Calculated properties

HgZn4S2Te3 in R3m, -0.5% (0001) biaxial strain
functional: DFT-r2SCAN
ΔE vs. the undeformed cell: 0.448 meV atom⁻¹
average of the two in-plane principal stresses (tension taken as positive): -0.512 GPa

thallium arsenic selenide (Tl3AsSe3) in R3m, under uniaxial strain of +0.75% in the [1-100] direction
functional: DFT-PBEsol
ΔE vs. the undeformed cell: 0.085 meV atom⁻¹
uniaxial stress (+ tensile, − compressive): 0.143 GPa

L12 TiPd3 in Pm-3m, under uniaxial strain of -3.6% in the [111] direction
functional: EAM (force field)
ΔE vs. the undeformed cell: 10.02 meV atom⁻¹
uniaxial stress (+ tensile, − compressive): -5.785 GPa

In5P2Bi2Sb in C2, +1.5% (001) biaxial strain
functional: DFT-r2SCAN
ΔE vs. the undeformed cell: 3.233 meV atom⁻¹
average of the two in-plane principal stresses (tension taken as positive): 1.086 GPa